DFT results

Within r²SCAN, O migration by the interstitial mechanism in Cu (Fm-3m) (path: the lowest for long-range travel) (remark: the same calculation in PBEsol missed its lab check) is found to have a migration volume (positive if pressure raises the barrier) of 1.7 Å³, a slope of the migration barrier with tensile biaxial strain in the (111) plane (minimum over orientations) of -127 meV/%, a slope of the migration barrier with tensile biaxial strain in the (111) plane (maximum over orientations) of 12 meV/% and a slope of the migration barrier with tensile strain under uniaxial stress along [100] of -3 meV/%.
Within B2GP-PLYP-D3(BJ)//ωB97X-D3(BJ), gaseous V(O)Me (name: methyloxovanadium) (remark: the singlet is spin-contaminated, so the true gap is probably about twice this) is found to have an electronic energy of the singlet relative to the triplet of 0.35 eV.
the gas-phase electron-impact dissociative ionization GeH2FCl + e⁻ → Cl⁺ + GeH2F + 2e⁻ was studied in r²SCAN-D4//ωB97X-D3(BJ) (remark: not checked against measurements), where its thermochemical threshold energy at 0 K equals 17.17 eV.
Within r²SCAN, an O atom (bonded to 2 In and 1 Zn; 2.72 Å from the defect) at interstitial H (charge +1; as a hydroxyl; nearest metals In at 2.6 Å, In at 2.6 Å, In at 2.7 Å, Ga at 2.8 Å and Ga at 2.8 Å) in underdense amorphous InGaZnO4 of density 5.53 g/cm³ (remark: such values missed their lab check; a learned potential made the glass; includes a lasting rearrangement of the glass) is found to have a quadrupole coupling C_Q of ¹⁷O of 5.17 MHz and a field-gradient asymmetry η of 0.55.
Within r²SCAN+rVV10, polar orthorhombic (Pca21) Hf0.5Zr0.5O2 with Ge on 6.25% of the cation sites ((111) film at +1% biaxial strain, one quasi-random Hf15Zr15Ge2O64 cell, uniform polarization reversal with oxygen crossing the cation planes, through Pbcm) is found to have a volume per cation site (at the transition state) of 33.11 Å³ and a theoretical band gap (at the transition state) of 4.07 eV.
Within rev-vdW-DF2, an ordered monolayer of the amine C6H7N (R-NH2 → RNH2*, R = phenyl) on clean TiN(100) (3.2 molecules per nm², 2 per cell) (remark: this kind of calculation missed its lab check) is found to have a monolayer thickness (from the uncoated surface's top atom to the molecules', not counting H) of 4.7 Å.
gaseous Zr(NMe2)3(OPh) was studied in PBE0-D3(BJ), where its dipole moment equals 1.96 D, its HOMO energy equals -6.01 eV, its theoretical HOMO-LUMO gap equals 5.67 eV, its zero-point energy equals 887.5 kJ/mol, its standard entropy at 298 K equals 670 J/(mol K) and its harmonic wavenumber of the strongest infrared band equals 2969 cm-1.
An In atom (neighbours O at 2.03, 2.06, 2.10 and 2.14 Å; nearest metal Ga at 3.41 Å; 4.33 Å from the defect) at an O vacancy (charge +1; the missing O was bonded to 4 In; nearest metals In at 1.8 Å, In at 2.1 Å, In at 2.2 Å, In at 2.6 Å and In at 3.6 Å) in amorphous oxide with a metal composition of In:Ga:Zn = 4:1:1 was studied in r²SCAN (remark: a learned potential made the glass; this form is never the stable one in HSE06), where its net s spin on the atom (in its PAW sphere) equals 0.002 electrons, its net p spin on the atom (in its PAW sphere) equals 0.001 electrons and its net d spin on the atom (in its PAW sphere) equals 0.000 electrons.
The reaction O-H* + HfCl4 → O-HfCl3* + HCl at a full inhibitor layer of trimethoxy(propyl)silane (bound by Si(nPr)(OMe)3 + H* → SiC5H13O2* + CH4O; 2.3 per nm²) on hydroxylated ZrO2(-111) in the monoclinic phase, with 4.5 bridging OH/nm² (1.33 nm² cell) was studied in HSE06-D3(BJ)//r²SCAN+rVV10 (remark: not checked against measurements; other bonds change too), where its transition-state energy (relative to the separated reactants) equals 0.65 eV, its activation barrier (from the adsorbed state) equals 1.21 eV, its shift of the transition-state energy by the inhibitor (inhibited less uninhibited surface, each at its best site) equals 3.45 eV, its reaction energy (from the separated reactants to the adsorbed products) equals 0.54 eV and its reaction energy (from the separated reactants to the separated products) equals -0.12 eV.
Within r²SCAN + Boltzmann transport with a constant mean free path, La2Rh2Cd (P4/mbm) (r2SCAN structure) (remark: this method missed its lab check) is found to have an apparent carrier density from the size of the mean Hall coefficient at 295 K of 1.58 ×10²² cm⁻³ and a Hall mobility at 295 K per nm of mean free path of 1.66 cm²/(V s).
an isolated He⁰–S⁰ atom pair (lowest electronic state found, spin-unrestricted) was studied in scalar-relativistic r²SCAN, where its net number of unpaired spins (0.6 Å apart) equals 0.00, its net number of unpaired spins (0.7 Å apart) equals 0.00, its net number of unpaired spins (0.8 Å apart) equals 0.00, its net number of unpaired spins (0.9 Å apart) equals 0.00, its net number of unpaired spins (1 Å apart) equals 0.00 and its net number of unpaired spins (1.1 Å apart) equals 0.00.
The recoil ejection of H from the surface of HF-modified Si(100) (5.1 HF nm⁻² added to the bare p(2×2) buckled-dimer surface) (kick along the outward normal to the H atom, which has 1 H-Si bond to the surface and is outermost, 1.18 nm² cell at 0 K) was studied in r²SCAN (remark: Bader's method divides the host's own bonds unreliably), where its mean Bader charge of the Si bonded to it (before the kick) equals 0.69 e.
A Mo dopant on a Ga site (MoGa) in alpha-gallium mononitride (net spin 0 μB at charge +3 and 1 μB at charge +2) was studied in r²SCAN (remark: this method missed its lab check), where its transition level above valence band (+3/+2) equals 0.46 eV and its transition level below conduction band (+3/+2) equals 1.90 eV.
gaseous TeOF2 (name: difluorooxotellurium) was studied in r²SCAN-D4//ωB97X-D3(BJ) (remark: this method's mean absolute error is over its lab check's limit), where its adiabatic electron affinity equals 2.10 eV.
Within r²SCAN+rVV10//rev-vdW-DF2, the reaction Ir(EtCp)(cod)* → Ir(cyclo[C(CHCH3)CHCHCHCH])(cod)* + H* on Al/Ir-terminated IrAl(110) (cod: 1,5-cyclooctadiene) (remark: this method puts whole depositions too far uphill) is found to have a reaction energy (each species adsorbed separately) of -1.74 eV.
Ni(tmeda)Cl2 adsorbed on Ni/Si-terminated NiSi(111) (tmeda: tetramethylethylenediamine) was studied in optB88-vdW//rev-vdW-DF2 (remark: the same calculation in rev-vdW-DF2 missed its lab check), where its adsorption energy (negative if bound) equals -2.35 eV and its formation energy (against Ni(s), CH4(g), NH3(g), HCl(g) and H2(g)) equals 2.52 eV.
aqueous [Zn(H3SiO4)(OH)(H2O)4] (octahedral, singlet, ligand bound by 1 O, protonated at O ×3; ligand, in any protonation state: silicate) was studied in ωB97M-V/SMD//B3LYP-D4 with no outer waters, where its Wiberg bond order from Zn to the ligand's O equals 0.15, its Wiberg bond order from Zn to hydroxide equals 0.18, its lowest Wiberg bond order from Zn to water equals 0.08 and its highest Wiberg bond order from Zn to water equals 0.09.
Within transition-state theory on rev-vdW-DF2//r²SCAN+rVV10, the reaction Br* + H* → HBr(g) (recombinative desorption) at two bonded surface atoms (Ge-Br and Ge-H) on otherwise H-covered Si(110) (1.25 nm² cell) (remark: r2SCAN+rVV10 missed its lab check on barriers; the products lie above the transition state) is found to have a log10 of the rate constant of crossing the barrier in s⁻¹ (400 °C) of 0.4, a log10 of the rate constant of crossing the barrier in s⁻¹ (600 °C) of 3.3, a log10 of the rate constant of crossing the barrier in s⁻¹ (800 °C) of 5.2 and a log10 of the rate constant of crossing the barrier in s⁻¹ (1000 °C) of 6.5.
Within transition-state theory on optB88-vdW//r²SCAN+rVV10, the reaction [C4H9S]* + Hf(NMe2)4 → NMe2* + [C4H9S]Hf(NMe2)3 (Hf(NMe2)4 = tetrakis(dimethylamido)hafnium) at a full inhibitor layer of butanethiol (bound by BuSH → C4H9S* + H*; 0.7 per nm²) on dried amorphous SiO2, with strained, exposed Si and 1.4 free OH per nm² (1.45 nm² cell, gas at 10 Pa) (remark: not checked against measurements; an unconfirmed saddle; one patch of a glass that a learned potential made; the slab has a lower form; with estimated vibrations) is found to have a log10 of the rate constant of the reaction from the adsorbed state in s⁻¹ (250 °C) of -2.4.
Within scalar-relativistic r²SCAN, an isolated Mg⁰–K⁰ atom pair (lowest electronic state found, spin-unrestricted) is found to have a net number of unpaired spins (0.9 Å apart) of 1, a net number of unpaired spins (1 Å apart) of 1, a net number of unpaired spins (1.1 Å apart) of 1, a net number of unpaired spins (1.2 Å apart) of 1, a net number of unpaired spins (1.3 Å apart) of 1 and a net number of unpaired spins (1.4 Å apart) of 1.
Within RPBE//rev-vdW-DF2, scission of surface-bound CCHCC into surface-bound CHC and C2 on Mo(110) is found to have an activation barrier from the adsorbed reactant of 0.37 eV.
Within harmonic transition-state theory on rev-vdW-DF2, the reaction Ta(N(CH3)2)2(NH2)* → Ta(N(CH3)2)(NH2)* + N(CH3)2* on N-terminated ε-TaN(10-11) (remark: this method missed its lab check on barriers) is found to have a log10 of the forward rate constant in s⁻¹ (200 °C) of 5.7, a log10 of the forward rate constant in s⁻¹ (300 °C) of 6.9, a log10 of the forward rate constant in s⁻¹ (400 °C) of 7.7 and a log10 of the backward rate constant in s⁻¹ (300 °C, per site at unit coverages) of 3.9.
Within LDA, a bilayer of WSSe (S-W-Se from the bottom) on MoSSe (Se-Mo-S from the bottom) in AbA BcB stacking (sites lettered from the bottom, anions in capitals, strained to a common lattice) (remark: not checked against measurements) is found to have a valence band maximum relative to the vacuum above of -4.733 eV and a conduction band minimum relative to the vacuum above of -3.924 eV.
Within ωB97X-D3(BJ), gaseous YH(OEt)2⁺ (doublet, cation of: diethoxohydridoyttrium) is found to have a zero-point energy of 3.873 eV.